Relaxed structures from a DFT study of the reaction O-H* + O-AlH2(NEtMe2)* → (O)2AlH(NEtMe2)* + H2 (later ligand exchange; following O-H* + AlH3(NEtMe2) → O-AlH2(NEtMe2)* + H2; the grafted Al is bonded to one O and one OH of the surface) on hydroxylated α-Al2O3(0001), with 15.3 bridging OH per nm²

They can include metastable forms, forms that only their symmetry keeps from distorting, and reference structures, such as a clean host or a free molecule. Many lattices were held, and may come from another functional. Learned potentials proposed many of the starting structures, and made any amorphous part.

A slab (50 Al, 4 C, 31 H, 1 N and 84 O atoms), relaxed in r2SCAN+rVV10 with the first 35 atoms held:
170
Lattice="12.5758 0 0 -6.2879 10.891 0 0 0 25" pbc="T T F"
Al 0.001 0 6
Al 8.085 1.556 6
Al 3.594 3.112 6
Al -0.897 4.668 6
Al 7.187 6.224 6
Al 2.696 7.78 6
Al -1.796 9.335 6
O 11.002 0.59 6.137
O 1.299 1.069 6.137
O 3.871 1.453 6.137
O 6.511 2.146 6.137
O 9.383 2.625 6.137
O -0.621 3.009 6.137
O 2.019 3.702 6.137
O 4.892 4.181 6.137
O 7.464 4.565 6.137
O -2.472 5.258 6.137
O 0.401 5.737 6.137
O 2.972 6.121 6.137
O 5.612 6.814 6.137
O -4.091 7.293 6.137
O -1.519 7.677 6.137
O 1.121 8.369 6.137
O 3.994 8.848 6.137
O 6.565 9.233 6.137
O -3.37 9.925 6.137
O -0.498 10.404 6.137
O 2.074 10.789 6.137
Al 5.391 1.038 7.002
Al 0.899 2.594 7.002
Al 8.984 4.149 7.002
Al 4.492 5.705 7.002
Al 0.001 7.261 7.002
Al -4.491 8.817 7.002
Al 3.594 10.373 7.002
Al 2.695 0.518 7.276
Al 10.78 2.074 7.279
Al 6.291 3.631 7.277
Al 1.796 5.189 7.278
Al -2.694 6.742 7.277
Al 5.389 8.298 7.28
Al 0.901 9.854 7.278
O 4.276 0.069 8.277
O 6.789 0.561 8.277
O 9.601 0.931 8.277
O -0.215 1.62 8.28
O 2.297 2.113 8.273
O 5.109 2.488 8.277
O 7.869 3.177 8.28
O 10.381 3.668 8.277
O 0.613 4.043 8.277
O 3.378 4.733 8.276
O 5.89 5.224 8.276
O 8.701 5.598 8.277
O -1.117 6.291 8.275
O 1.4 6.786 8.279
O 4.209 7.154 8.281
O 6.971 7.846 8.278
O -3.094 8.34 8.274
O -0.282 8.714 8.275
O 2.478 9.402 8.284
O 4.991 9.892 8.278
O -4.774 10.267 8.276
Al 8.091 1.554 9.15
Al 3.596 3.109 9.136
Al 7.19 6.222 9.148
Al -1.797 9.337 9.144
Al -0.906 4.667 9.157
Al 2.699 7.784 9.175
Al 6.289 10.886 9.151
Al 5.393 1.037 9.605
Al 0.894 2.587 9.601
Al 8.985 4.149 9.61
Al 4.495 5.708 9.602
Al -0.005 7.273 9.595
Al -4.495 8.817 9.606
Al 3.593 10.365 9.614
O 2.205 3.588 10.449
O 0.203 5.637 10.436
O -1.522 7.906 10.449
O 8.362 0.122 10.46
O 11.189 0.48 10.467
O 1.114 0.962 10.461
O 3.869 1.675 10.454
O 6.695 2.034 10.468
O 9.198 2.519 10.464
O -0.609 3.232 10.466
O 4.702 4.076 10.464
O 7.465 4.788 10.462
O -2.281 5.131 10.47
O 2.968 6.337 10.455
O 5.802 6.7 10.459
O 8.302 7.185 10.457
O 1.301 8.242 10.48
O 3.799 8.736 10.472
O 6.564 9.457 10.461
O -3.186 9.815 10.46
O -0.681 10.3 10.458
Al 1.764 5.198 11.288
Al 2.695 0.513 11.384
Al 10.784 2.08 11.382
Al 6.293 3.63 11.386
Al -2.685 6.729 11.366
Al 5.382 8.298 11.381
Al 0.911 9.846 11.377
Al 12.554 0.024 11.721
Al 8.066 1.575 11.719
Al 3.575 3.114 11.69
Al 7.167 6.246 11.712
Al -1.815 9.356 11.705
Al -0.853 4.669 11.755
Al 2.638 7.74 11.796
O 4.243 7.309 12.549
O 6.949 0.436 12.612
H 4.822 0.602 12.645
O 9.61 1.109 12.564
O -0.412 1.551 12.626
O 2.448 2.007 12.594
O 5.107 2.663 12.563
O 7.662 3.098 12.626
O -2.012 3.554 12.623
O 3.173 4.655 12.596
O 6.041 5.112 12.604
H 3.919 5.291 12.621
O 8.71 5.772 12.573
O -1.301 6.237 12.574
H -0.536 6.844 12.555
O 6.77 7.768 12.619
O -2.946 8.224 12.589
H 7.522 8.386 12.632
O -0.275 8.884 12.559
O 2.276 9.316 12.627
O 5.14 9.781 12.604
H 3.05 9.906 12.632
O -4.767 10.439 12.565
O -2.218 10.874 12.62
H 0.337 2.176 12.655
H 8.415 3.715 12.654
O 0.663 4.306 12.663
O 1.627 6.602 12.719
H 7.379 0.14 13.42
H 2.827 1.747 13.439
H -1.563 3.217 13.405
H 6.438 4.823 13.43
H -2.564 7.958 13.429
H -0.123 9.21 13.447
H 5.527 9.483 13.432
H 9.771 1.378 13.469
H 5.251 2.93 13.472
H 8.829 6.105 13.463
H 4.424 7.479 13.473
H -4.602 10.708 13.47
Al 1.66 5.209 13.815
H -1.469 5.141 14.543
H -0.786 7.326 14.518
H 1.544 8.208 14.715
H 2.538 4.651 15.038
H -0.509 3.886 15.372
C -0.877 4.915 15.429
N 0.276 5.834 15.486
C -0.24 7.226 15.456
C 0.839 8.287 15.547
H 0.369 9.276 15.498
H -1.495 5.02 16.333
H -0.961 7.34 16.284
H 1.38 8.253 16.495
C 0.962 5.604 16.771
H 1.9 6.154 16.811
H 1.201 4.546 16.867
H 0.308 5.915 17.599

A slab (50 Al, 4 C, 31 H, 1 N and 84 O atoms), relaxed in r2SCAN+rVV10 with the first 35 atoms held:
170
Lattice="12.5758 0 0 -6.2879 10.891 0 0 0 25" pbc="T T F"
Al 0.001 0 6
Al 8.085 1.556 6
Al 3.594 3.112 6
Al -0.897 4.668 6
Al 7.187 6.224 6
Al 2.696 7.78 6
Al -1.796 9.335 6
O 11.002 0.59 6.137
O 1.299 1.069 6.137
O 3.871 1.453 6.137
O 6.511 2.146 6.137
O 9.383 2.625 6.137
O -0.621 3.009 6.137
O 2.019 3.702 6.137
O 4.892 4.181 6.137
O 7.464 4.565 6.137
O -2.472 5.258 6.137
O 0.401 5.737 6.137
O 2.972 6.121 6.137
O 5.612 6.814 6.137
O -4.091 7.293 6.137
O -1.519 7.677 6.137
O 1.121 8.369 6.137
O 3.994 8.848 6.137
O 6.565 9.233 6.137
O -3.37 9.925 6.137
O -0.498 10.404 6.137
O 2.074 10.789 6.137
Al 5.391 1.038 7.002
Al 0.899 2.594 7.002
Al 8.984 4.149 7.002
Al 4.492 5.705 7.002
Al 0.001 7.261 7.002
Al -4.491 8.817 7.002
Al 3.594 10.373 7.002
Al 2.695 0.518 7.28
Al 10.779 2.073 7.278
Al 6.29 3.63 7.278
Al 1.799 5.19 7.276
Al -2.695 6.743 7.278
Al 5.391 8.297 7.278
Al 0.899 9.855 7.277
O 4.271 0.072 8.283
O 6.785 0.558 8.274
O 9.6 0.931 8.276
O -0.215 1.622 8.282
O 2.295 2.116 8.286
O 5.106 2.488 8.282
O 7.873 3.175 8.277
O 10.388 3.668 8.278
O 0.618 4.043 8.281
O 3.379 4.729 8.278
O 5.893 5.222 8.275
O 8.705 5.595 8.279
O -1.117 6.293 8.274
O 1.398 6.787 8.274
O 4.211 7.154 8.269
O 6.974 7.841 8.278
O -3.095 8.339 8.275
O -0.288 8.715 8.277
O 2.475 9.404 8.273
O 4.991 9.894 8.273
O -4.776 10.267 8.278
Al 8.086 1.552 9.147
Al -0.899 4.67 9.145
Al 3.6 3.109 9.161
Al 7.196 6.217 9.157
Al 2.702 7.789 9.155
Al -1.803 9.338 9.152
Al 6.287 10.885 9.151
Al 5.384 1.043 9.612
Al 0.899 2.586 9.6
Al 8.988 4.143 9.613
Al 4.504 5.701 9.587
Al -0.014 7.279 9.597
Al -4.497 8.806 9.609
Al 3.588 10.371 9.606
O 0.206 5.639 10.436
O 2.977 6.348 10.421
O 5.799 6.69 10.449
O 3.786 8.745 10.447
O 8.358 0.123 10.452
O 11.187 0.469 10.469
O 1.101 0.96 10.472
O 3.859 1.692 10.48
O 6.701 2.03 10.456
O 9.216 2.514 10.463
O -0.598 3.225 10.482
O 2.206 3.608 10.474
O 4.701 4.079 10.471
O 7.469 4.777 10.462
O -2.273 5.134 10.466
O 8.301 7.177 10.463
O -1.528 7.906 10.46
O 1.291 8.255 10.468
O 6.552 9.441 10.453
O -3.192 9.814 10.462
O -0.696 10.304 10.464
Al 1.807 5.25 11.263
Al 2.683 0.522 11.37
Al 10.798 2.064 11.398
Al 6.311 3.608 11.397
Al -2.689 6.734 11.389
Al 5.364 8.262 11.372
Al 0.891 9.861 11.379
Al 8.082 1.568 11.711
Al 3.589 3.186 11.749
Al -0.893 4.687 11.717
Al 7.16 6.211 11.733
Al -1.83 9.365 11.723
Al 6.237 10.839 11.722
Al 2.619 7.792 11.759
O 8.719 5.748 12.55
H 4.152 6.383 12.498
O 4.201 7.349 12.544
O -4.768 10.438 12.542
O 4.037 0.011 12.62
O 6.935 0.449 12.593
H 4.787 0.634 12.649
O 9.619 1.093 12.563
O 2.37 2.059 12.606
O 5.109 2.639 12.576
O 7.673 3.065 12.613
H 1.045 3.403 12.618
O -1.97 3.539 12.625
O 0.713 4.315 12.591
O 6.09 5.046 12.615
O -1.29 6.208 12.608
H -0.532 6.821 12.636
O 6.76 7.741 12.609
O -2.94 8.217 12.613
H 7.527 8.339 12.617
O -0.287 8.891 12.568
O 2.254 9.341 12.61
O 5.105 9.715 12.588
H 3.025 9.937 12.622
O -0.442 1.449 12.67
H 8.378 3.729 12.682
O 3.234 4.671 12.714
O 1.61 6.598 12.656
H 0.423 1.864 12.773
H 5.144 5.129 12.792
H 7.326 0.168 13.425
H 5.382 2.938 13.447
H -2.534 7.914 13.431
H 5.426 9.35 13.418
H 9.773 1.355 13.471
H 2.72 1.779 13.459
H -1.584 3.29 13.47
H 8.842 5.953 13.477
H -0.12 9.164 13.471
H -4.555 10.527 13.47
Al 2.017 5.34 13.836
H 3.436 8.224 14.433
H 4.997 6.514 14.499
H 4.322 4.038 14.972
H 1.297 4.55 15.027
H 1.854 8.062 15.197
H 5.985 4.506 15.336
C 2.919 7.854 15.313
C 4.594 6.13 15.437
N 3.126 6.395 15.427
C 4.942 4.664 15.622
H 5.038 6.729 16.248
H 3.293 8.356 16.216
H 4.809 4.326 16.652
C 2.555 5.975 16.722
H 2.612 4.896 16.837
H 1.502 6.256 16.761
H 3.098 6.473 17.537

A slab (50 Al, 4 C, 31 H, 1 N and 84 O atoms), relaxed in r2SCAN+rVV10 with the first 35 atoms held:
170
Lattice="12.5758 0 0 -6.2879 10.891 0 0 0 25" pbc="T T F"
Al 0.001 0 6
Al 8.085 1.556 6
Al 3.594 3.112 6
Al -0.897 4.668 6
Al 7.187 6.224 6
Al 2.696 7.78 6
Al -1.796 9.335 6
O 11.002 0.59 6.137
O 1.299 1.069 6.137
O 3.871 1.453 6.137
O 6.511 2.146 6.137
O 9.383 2.625 6.137
O -0.621 3.009 6.137
O 2.019 3.702 6.137
O 4.892 4.181 6.137
O 7.464 4.565 6.137
O -2.472 5.258 6.137
O 0.401 5.737 6.137
O 2.972 6.121 6.137
O 5.612 6.814 6.137
O -4.091 7.293 6.137
O -1.519 7.677 6.137
O 1.121 8.369 6.137
O 3.994 8.848 6.137
O 6.565 9.233 6.137
O -3.37 9.925 6.137
O -0.498 10.404 6.137
O 2.074 10.789 6.137
Al 5.391 1.038 7.002
Al 0.899 2.594 7.002
Al 8.984 4.149 7.002
Al 4.492 5.705 7.002
Al 0.001 7.261 7.002
Al -4.491 8.817 7.002
Al 3.594 10.373 7.002
Al 2.695 0.518 7.281
Al 10.779 2.073 7.279
Al 6.29 3.63 7.279
Al 1.798 5.19 7.276
Al -2.696 6.743 7.278
Al 5.391 8.297 7.278
Al 0.899 9.855 7.277
O 4.271 0.072 8.284
O 6.785 0.558 8.275
O 9.6 0.931 8.277
O -0.215 1.622 8.282
O 2.295 2.116 8.287
O 5.107 2.487 8.283
O 7.873 3.175 8.279
O 10.387 3.667 8.278
O 0.617 4.043 8.281
O 3.38 4.727 8.277
O 5.894 5.221 8.275
O 8.705 5.594 8.28
O -1.118 6.293 8.274
O 1.396 6.788 8.273
O 4.212 7.155 8.267
O 6.974 7.841 8.278
O -3.095 8.339 8.276
O -0.289 8.716 8.278
O 2.474 9.404 8.272
O 4.991 9.895 8.273
O -4.776 10.268 8.279
Al 8.086 1.552 9.149
Al -0.901 4.67 9.143
Al 3.601 3.109 9.161
Al 7.196 6.216 9.159
Al 2.703 7.789 9.153
Al -1.804 9.339 9.153
Al 6.287 10.885 9.152
Al 5.384 1.043 9.614
Al 0.898 2.585 9.6
Al 8.986 4.142 9.615
Al 4.506 5.699 9.586
Al -0.014 7.282 9.596
Al -4.498 8.806 9.61
Al 3.588 10.37 9.606
O 0.202 5.638 10.432
O 2.975 6.346 10.407
O 5.803 6.687 10.446
O 3.785 8.745 10.446
O 8.359 0.12 10.456
O 11.187 0.469 10.469
O 1.101 0.96 10.473
O 3.859 1.693 10.481
O 6.701 2.029 10.46
O 9.216 2.512 10.463
O -0.597 3.225 10.485
O 2.205 3.609 10.473
O 4.703 4.079 10.472
O 7.469 4.776 10.467
O -2.275 5.134 10.468
O 8.302 7.177 10.465
O -1.527 7.906 10.461
O 1.292 8.257 10.468
O 6.551 9.44 10.453
O -3.192 9.814 10.463
O -0.695 10.304 10.467
Al 1.805 5.253 11.246
Al 2.682 0.524 11.372
Al 10.798 2.063 11.398
Al 6.31 3.608 11.406
Al -2.69 6.735 11.39
Al 5.362 8.257 11.37
Al 0.892 9.858 11.383
Al 8.082 1.565 11.712
Al -0.895 4.686 11.715
Al 7.16 6.211 11.739
Al -1.829 9.367 11.724
Al 6.234 10.836 11.723
Al 3.59 3.191 11.751
Al 2.623 7.786 11.757
H 4.154 6.361 12.475
O 4.204 7.327 12.518
O -4.77 10.439 12.543
O 4.036 0.012 12.621
O 6.939 0.444 12.595
O 9.62 1.093 12.565
O 2.366 2.065 12.604
O 5.107 2.641 12.583
O 7.674 3.062 12.615
H 1.044 3.406 12.631
O -1.968 3.54 12.628
O 0.712 4.319 12.599
O 6.099 5.045 12.631
O 8.723 5.75 12.551
O -1.284 6.211 12.608
O 1.599 6.592 12.633
H -0.527 6.827 12.609
O 6.76 7.744 12.608
O -2.938 8.219 12.614
H 7.526 8.343 12.612
O -0.286 8.89 12.568
O 2.257 9.327 12.628
O 5.098 9.712 12.584
H 3.033 9.917 12.635
H 4.783 0.638 12.653
O -0.441 1.449 12.67
H 8.378 3.726 12.687
O 3.246 4.681 12.708
H 0.427 1.86 12.763
H 5.16 5.147 12.829
H 7.327 0.167 13.429
H -2.536 7.917 13.433
H 5.411 9.35 13.418
H 9.77 1.366 13.471
H 2.707 1.796 13.464
H 5.363 2.953 13.454
H -1.576 3.283 13.468
H 8.837 5.95 13.48
H -0.115 9.146 13.475
H -4.555 10.524 13.471
Al 2.013 5.332 13.81
H 4.559 7.545 14.716
H 3.036 8.416 14.653
H 0.239 7.077 14.947
H 1.446 4.418 15.008
C 3.632 7.731 15.253
H 4.701 5.334 15.365
N 2.916 6.448 15.442
H 1.051 8.53 15.548
C 0.69 7.538 15.832
C 3.864 5.491 16.049
H 3.353 4.543 16.226
H 3.847 8.17 16.238
C 1.799 6.675 16.404
H -0.094 7.664 16.583
H 1.402 5.694 16.669
H 4.248 5.885 16.999
H 2.223 7.133 17.31

A slab (50 Al, 4 C, 31 H, 1 N and 84 O atoms), relaxed in r2SCAN+rVV10 with the first 35 atoms held:
170
Lattice="12.5758 0 0 -6.2879 10.891 0 0 0 25" pbc="T T F"
Al 0.001 0 6
Al 8.085 1.556 6
Al 3.594 3.112 6
Al -0.897 4.668 6
Al 7.187 6.224 6
Al 2.696 7.78 6
Al -1.796 9.335 6
O 11.002 0.59 6.137
O 1.299 1.069 6.137
O 3.871 1.453 6.137
O 6.511 2.146 6.137
O 9.383 2.625 6.137
O -0.621 3.009 6.137
O 2.019 3.702 6.137
O 4.892 4.181 6.137
O 7.464 4.565 6.137
O -2.472 5.258 6.137
O 0.401 5.737 6.137
O 2.972 6.121 6.137
O 5.612 6.814 6.137
O -4.091 7.293 6.137
O -1.519 7.677 6.137
O 1.121 8.369 6.137
O 3.994 8.848 6.137
O 6.565 9.233 6.137
O -3.37 9.925 6.137
O -0.498 10.404 6.137
O 2.074 10.789 6.137
Al 5.391 1.038 7.002
Al 0.899 2.594 7.002
Al 8.984 4.149 7.002
Al 4.492 5.705 7.002
Al 0.001 7.261 7.002
Al -4.491 8.817 7.002
Al 3.594 10.373 7.002
Al 2.695 0.518 7.276
Al 10.78 2.074 7.279
Al 6.29 3.631 7.277
Al 1.796 5.189 7.278
Al -2.694 6.742 7.278
Al 5.389 8.298 7.28
Al 0.901 9.854 7.278
O 4.277 0.068 8.277
O 6.789 0.561 8.277
O 9.601 0.931 8.277
O -0.215 1.62 8.279
O 2.297 2.113 8.273
O 5.109 2.488 8.277
O 7.869 3.177 8.279
O 10.381 3.668 8.277
O 0.613 4.043 8.277
O 3.378 4.733 8.276
O 5.89 5.225 8.276
O 8.701 5.598 8.277
O -1.117 6.291 8.275
O 1.4 6.787 8.278
O 4.209 7.154 8.281
O 6.971 7.845 8.278
O -3.094 8.34 8.274
O -0.282 8.714 8.275
O 2.478 9.402 8.284
O 4.991 9.892 8.278
O -4.774 10.267 8.276
Al 8.091 1.554 9.15
Al 3.596 3.109 9.136
Al 7.19 6.222 9.148
Al -1.797 9.337 9.145
Al -0.905 4.667 9.156
Al 2.699 7.784 9.175
Al 6.289 10.886 9.151
Al 5.393 1.037 9.605
Al 0.894 2.586 9.601
Al 8.985 4.15 9.61
Al 4.495 5.709 9.601
Al -0.005 7.273 9.595
Al -4.494 8.817 9.606
Al 3.593 10.365 9.614
O 2.205 3.588 10.449
O 0.203 5.636 10.435
O -1.523 7.906 10.449
O 8.362 0.122 10.46
O 11.189 0.479 10.467
O 1.115 0.962 10.461
O 3.869 1.675 10.454
O 6.695 2.034 10.468
O 9.197 2.519 10.463
O -0.609 3.231 10.466
O 4.702 4.077 10.464
O 7.464 4.789 10.462
O -2.281 5.131 10.47
O 2.968 6.337 10.455
O 5.802 6.7 10.458
O 8.302 7.185 10.457
O 1.301 8.243 10.48
O 3.798 8.736 10.472
O 6.564 9.457 10.461
O -3.186 9.816 10.46
O -0.681 10.3 10.458
Al 1.764 5.198 11.288
Al 2.695 0.513 11.383
Al 10.784 2.079 11.38
Al 6.293 3.631 11.386
Al -2.685 6.729 11.366
Al 5.381 8.297 11.382
Al 0.91 9.846 11.378
Al 12.554 0.024 11.721
Al 8.066 1.576 11.719
Al 3.574 3.114 11.691
Al 7.167 6.246 11.712
Al -1.815 9.357 11.706
Al -0.853 4.668 11.754
Al 2.637 7.742 11.795
O 4.242 7.309 12.549
O 6.948 0.437 12.611
H 4.822 0.601 12.646
O 9.61 1.109 12.564
O -0.412 1.551 12.626
O 2.448 2.006 12.595
O 5.107 2.664 12.563
O 7.662 3.098 12.626
O -2.012 3.553 12.62
O 3.17 4.655 12.597
O 6.04 5.113 12.604
H 3.915 5.29 12.625
O 8.71 5.772 12.574
O -1.301 6.237 12.572
H -0.536 6.844 12.554
O 6.77 7.768 12.62
O -2.946 8.225 12.59
H 7.521 8.387 12.632
O -0.276 8.883 12.559
O 2.274 9.316 12.629
O 5.14 9.781 12.604
H 3.049 9.906 12.634
O -4.766 10.438 12.565
O -2.218 10.875 12.621
H 0.337 2.175 12.655
H 8.414 3.716 12.655
O 0.662 4.305 12.664
O 1.623 6.603 12.716
H 7.376 0.141 13.421
H 2.827 1.744 13.438
H -1.563 3.215 13.401
H 6.438 4.824 13.43
H -2.563 7.958 13.429
H -0.121 9.203 13.448
H 5.523 9.484 13.434
H 9.771 1.38 13.468
H 5.254 2.929 13.472
H 8.824 6.112 13.462
H 4.422 7.475 13.474
H -4.599 10.703 13.47
Al 1.653 5.215 13.815
H -1.505 5.129 14.523
H -0.823 7.309 14.526
H 1.51 8.183 14.725
H 2.549 4.706 15.043
H -0.557 3.864 15.351
C -0.921 4.895 15.412
N 0.236 5.808 15.483
C -0.276 7.201 15.463
H 0.337 9.25 15.514
C 0.806 8.259 15.558
H -1.544 4.996 16.312
H -0.995 7.313 16.292
H 1.349 8.22 16.505
C 0.913 5.563 16.77
H 1.845 6.121 16.828
H 1.161 4.506 16.851
H 0.249 5.853 17.597
